Task: estimate the hybrid DFT (HSE06) result for Ag replacing Au in Au1 Cu2 (space group #139) (20% Ag substitution).
Answer: density of states within about 0.4 eV of the Fermi energy 0.228 states/eV per atom

Q: What does HISS give for a neutral La vacancy (site 1 of 2) in La3Pt2Si4 (space group C2/m) (27-atom cell)?
A: The density of states within about 0.4 eV of the Fermi energy is 0.413 states/eV per atom.

Q: What does DFT (PBEsol) give for Sb replacing Ta in hexagonal tantalum diboride (6.25% Sb substitution)?
A: The density of states within about 0.4 eV of the Fermi energy is 0.320 states/eV per atom.

Task: estimate the DFT (r2SCAN) result for Ge replacing As in As1 Au1 N2 Ti4 (space group #187) (1/4 substitution).
Answer: density of states within about 0.4 eV of the Fermi energy 0.519 states/eV per atom